Simulation summary

According to r2SCAN+rVV10, a surface Ru atom (bonded to 9 Ru, and to Cl of the adsorbate; level with the adsorbate-free surface's top heavy atom; one of 5 alike) beside the adsorbed product of the step SiH2Cl* → SiH2* + Cl* (earlier: SiH2Cl2 dissociates at its bond to Cl) on pristine ruthenium (0001) substrate (surface coverage 0.99 nm⁻²) (remark: two H had left the Si atom beforehand, which the equation doesn't show; the product may have lower forms) has a Ru-Ru bond length (min) of 2.57 Å, a longest Ru–Ru bond of 2.73 Å and a substrate–adsorbate bond distance d(Ru–Cl) of 2.47 Å.